Computed values

GaAl3As4 (P-43m) by HSE06 → calculated least direct gap 2.07 eV [experimental value: Ga0.25Al0.75As (alloy, F-43m): smallest direct gap 2.42 eV (300 K, Schottky barrier photoresponse)]